Simulation summary

[PBEsol] FeCo₂Ni (P4/mmm, No. 123): formation energy = -0.02 eV atom⁻¹